{"compound": "In3SeCl7", "space_group": "P3m1", "method": "r2SCAN+SOC", "r2SCAN band gap with spin-orbit coupling [eV]": 3.09}